rev-vdW-DF2//r2SCAN+rVV10 gives the reaction O-H* + SiMe3(NMe2) → O-SiMe3* + HNMe2 (SiMe3(NMe2) = (dimethylamino)trimethylsilane) on methylated amorphous SiO2 (a model of SiOCH), with 2.8 Si-CH3 and 1.4 OH per nm² (1.45 nm² cell) (remark: r2SCAN+rVV10 missed its lab check on barriers; one patch of a glass that a learned potential made; the slab may have a lower form) an activation barrier from the adsorbed state of 0.52 eV and a transition-state energy relative to the separated reactants of -0.27 eV. rev-vdW-DF2//r2SCAN+rVV10 gives the reaction MoCp2H2 → MoH(C5H5)2* + H* (opening one of the surface's Si-Si bonds; MoCp2H2 = bis(cyclopentadienyl)dihydridomolybdenum) on Si(100)-(2×1), with one H on each dimer atom (1.18 nm² cell) (remark: r2SCAN+rVV10 missed its lab check on barriers) an activation barrier from the adsorbed state of 1.43 eV and a transition-state energy relative to the separated reactants of 0.95 eV.